At the DD-PBE0 on HSE06 geometries level, a F-on-O substitution (FO) in rutile (TiO2) (charge 0, spin 1/2, about Cs symmetry, nucleus: Ti with 6 O at 1.88 to 2.01 Å, 2.84 Å from the atom with the most spin) (remark: not checked against measurements) shows a CQ(⁴⁷Ti) of 24.5 MHz.